Simulation summary

We ran GGA-PBEsol on RbCaCl3 (space group P4/mbm) (on the lattice of RbSrCl3) and found that its effective mass of electrons is 0.42 mₑ.

We ran r²SCAN on La₃CuPbS₇ (space group P6₃) and found that its effective mass of electrons is 0.70 mₑ.